Ba2SrSnSe4 (#10), (10-1)-oriented surface, terminated by Se over BaSr, from the bulk band edges by HSE => EA 1.65 eV
La3InC (#221), (111)-oriented surface, terminated by La3In over C and, on the other side, terminated by C over La3In by r²SCAN => mean surface excess energy per unit area 0.93 J/m2, mean tensile surface stress τ (in-plane average) 1.0 N/m
orthorhombic iron disilicide, Si-site Sb (Sb_Si), 16g (0.13, 0.23, 0.45) by r²SCAN with HSE06 band edges (remark: further charges may be stable) => (1+/0) thermodynamic transition level above the valence band edge 1.36 eV, donor ionization energy (1+/0) 0.24 eV
RbCdBr3 (Pnma), (011) surface, ending in Br over Cd, from the bulk band edges by r²SCAN+rVV10 => EA 3.49 eV
FeS6F2 (#2), (011)-oriented surface, terminated by S over S and F by r²SCAN+rVV10 => surface energy 0.17 J/m2
magnesium oxide, diffusion of Mg-site Al via Mg vacancies, q=-1 by r²SCAN (remark: this method missed its lab check) => three-dimensional diffusion barrier 2.20 eV
swedenborgite NaBe4SbO7, (11-20)-oriented surface, terminated by a half layer of Be2O4 over NaBe2SbO3 by r²SCAN => occupied surface-state energy relative to the VBM 1.24 eV, energy separation of unfilled surface states below the conduction-band bottom 1.18 eV, directionally averaged tensile surface stress 0.0 N/m
ordered Ge0.25Si0.75O2 (#154), (10-10)-oriented surface, terminated by a half layer of Si over 2 O, from the bulk band edges by r²SCAN => VBM depth below vacuum 8.28 eV
gallium nitride, N-on-Ga antisite defect (N_Ga) by DD-RSH-CAM => (2+/1+) thermodynamic transition level above the valence band edge 1.17 eV, (2+/1+) thermodynamic transition level below the conduction band edge 2.46 eV, (1+/0) thermodynamic transition level above the valence band edge 2.54 eV, donor ionization energy (1+/0) 1.09 eV
Zn4B6O13 (I-43m), interstitial H by r²SCAN with HSE06 band edges => (1+/1-) thermodynamic transition level above the valence band edge 4.08 eV, (1+/1-) thermodynamic transition level below the conduction band edge 1.40 eV
zircon-type ScVO4 (I41/amd), V vacancy, in the growth that favours it most by r²SCAN with HSE06 band edges (remark: further charges may be stable) => defect formation energy at mid-gap 5.74 eV
indium niobate (#12), O-site F (F_O), Wyckoff 4i, x = 0.13, y = 0, z = 0.99, growth conditions giving the defect its lowest formation energy by r²SCAN with HSE06 band edges (remark: further charges may be stable) => defect formation energy at the valence band maximum (q = +1) -2.92 eV, defect formation energy at the valence band maximum (q = 0) 1.06 eV, defect formation energy at the valence band maximum (q = -1) 6.60 eV